SCAN gives Co7Sn (Fm-3m, No. 225) a magnetic moment per atom of 1.4 μB per atom.